DFT results

r2SCAN+rVV10 gives Bi2Ga2Se3Te3 [R3m] (on the lattice of Bi2Sb2Se3Te3) a mean distance to the nearest neighbour of 2.869 Å and a mean distance from the Ga site to its 6 nearest neighbours of 2.863 Å.
r2SCAN meta-GGA predicts that orthorhombic CuSrO₂ (+2% uniaxial strain along [010], other dimensions held) has a mean distance to the nearest neighbour of 2.114 Å, a shortest distance from O to its first shell of neighbours of 1.944 Å and a longest distance from O to its first shell of neighbours of 1.968 Å.
DFT (PBEsol) predicts that Ti3MoCo2 [P-3m1] (on the lattice of Ti3MoRh2) has a mean distance to the nearest neighbour of 2.610 Å and a mean distance from the Co site to its first shell of neighbours of 2.803 Å.
DFT (PBEsol) gives CrCoCu₂O₄ [P-3m1, trigonal] (spins 120° spiral) a mean distance to the nearest neighbour of 1.860 Å.